{"compound": "W3Mo2Ru3", "space_group": "Pm", "method": "rSCAN", "electronic DOS in a window of about ±0.2 eV centered on the Fermi energy [states/eV per atom]": 0.972}